Simulation summary

1. AgLaO3 in R-3c, initialized in the R3c phase: LAK (remark: doubtful) density of states within about 0.2 eV of the Fermi level 0.173 states/eV per atom
2. ordered Na0.5Li0.5NbO3 in R3, biaxially strained by +2% in the (0001) plane: CHGNet 0.3.0 (machine-learned potential) energy relative to the unstrained cell 3.395 meV/atom, mean in-plane stress, positive in tension 2.193 GPa
3. CrTi4Sr5O15 in Cmmm: PBE+U formation energy -3.4 eV per atom
4. Ga2NAs in P-4m2: PBE+D3 volume 17 Å³ per atom
5. HfZrN2 in P-6m2: revPBE (remark: doubtful: it includes the strain energy of another functional's geometry) formation energy -1.7 eV per atom
6. Sn2Ge3C3 in Pm: DFT-LDA (remark: doubtful: it relaxed to a cell whose proportions differ from the given one's by over 8%) volume 16 Å³ per atom
7. SnSi3CGe3 in Cm, +0.5% biaxial strain in the (100) plane: PET-OMat-S (machine-learned potential) energy relative to the unstrained cell 0.591 meV/atom, mean in-plane stress, positive in tension 0.928 GPa
8. NiCl2, sheet, +1.2% biaxial strain in its plane: HSE06 hybrid DFT magnetic moment 0.7 μB per atom